Calculated properties

Within HSE06 hybrid DFT, ordered K0.5Li0.5ScTe2 (R-3m, rhombohedral) is found to have a calculated band gap of 1.38 eV.
OsRh15Ge8 (Pm) was studied in DFT-LDA, where its volume per atom equals 13.4 Å³/atom.